Computed values

Q: What does r²SCAN+rVV10 give for RbIBr2 (space group #62)?
A: The density is 4.28 g/cm³, the energy above competing phases is -54 meV/atom and the cohesive energy is 2.40 eV/atom.
In experiments on it, the density is 3.84 g/cm³ (orthorhombic).

Task: estimate the r²SCAN+rVV10 result for Rb2Pb3O7 (space group C2).
Answer: calculated band gap 0.7 eV